Simulation summary

DFT-PBEsol predicts that a 2D sheet of TaMo3S8 (remark: doubtful: the cell and its end members may not have kept one structure) has an energy of mixing from MoS2 and TaS2 as such sheets of 15.27 meV/atom.